First-principles data

alpha-Al2O3 (space group R-3c), vacancy of O next to a vacancy of O, charge +2
functional: r²SCAN
remark: such values missed their lab check, which had only other elements
average change in aluminum 2p binding energy from its perfect-crystal value for 2 atoms 1.4 Å from the defect center (initial-state approximation): 0.69 eV
average change in aluminum 2p binding energy from its perfect-crystal value for 2 atoms 2.9 Å from the defect center (initial-state approximation): 0.92 eV
average change in aluminum 2p binding energy from its perfect-crystal value for 2 atoms 3.3 Å from the defect center (initial-state approximation): 1.00 eV

wurtzite AlN, substitutional O on the N site paired with substitutional O on the N site, in the q = 0 charge state
functional: r²SCAN
remark: such values missed their lab check, which had only other elements
initial-state Al 2p core-level binding energy shift relative to the pristine crystal for an atom 3.0 Å from the defect center (higher value of 2 inequivalent site types at that distance): 0.32 eV
Al 2p initial-state CLS (binding-energy scale, perfect-crystal reference) of one atom at a distance of 4.0 Å from the defect centre: -0.65 eV